Task: estimate the PBE0@PBE result for LiO4I (I41/a, no. 88).
Answer: calculated smallest direct gap 4.409 eV

Task: estimate the PBE+D3(BJ) result for 1T-PtSe2 (P-3m1, no. 164) (ε_[1-100] = -2.4%, uniaxial).
Answer: mean transverse strain 1.001 %

Q: What does PBE give for Ca3Zr2S4Te3 (I4mm) (remark: doubtful)?
A: The density of states within about 0.4 eV of the Fermi level is 0.238 states/eV per atom.

Task: estimate the PET-OMAD-S (machine-learned potential) result for AlInSc2N4 (P4/mmm, no. 123).
Answer: bulk modulus 194 GPa

Task: estimate the PBE result for Sn4Cu2AuCo (P3m1, no. 156).
Answer: volume 19.6 Å³/atom

Q: What does PBEsol give for defect chalcopyrite Ga2ZnSe4 ((001) biaxial strain, ε = -1%)?
A: The lattice constant a is 5.450 Å, the lattice constant c is 10.97 Å, the density is 5.307 g/cm³, the mean distance to the nearest neighbour is 2.423 Å, the shortest distance from Se to its first shell of neighbours is 2.417 Å and the longest distance from Se to its first shell of neighbours is 2.446 Å.
Experiment gives unstrained Ga2ZnSe4 (defect chalcopyrite, I-4) a density of 5.21 g/cm³ (structure uncertain). Experiment gives unstrained Ga2ZnSe4 (thiogallate, I-4) a = 5.496, c = 10.99 Å.

Q: What does SevenNet-l3i5 (machine-learned potential) give for Mn4AlLiSe8 (F-43m, no. 216) (remark: not the ground state; without LO-TO splitting)?
A: The top optical phonon is 320 cm-1.

Q: What does SCAN give for SnSi4C5 (P3m1) (+1.5% biaxial strain in the (11-20) plane, other dimensions held)?
A: The calculated band gap is 0.84 eV.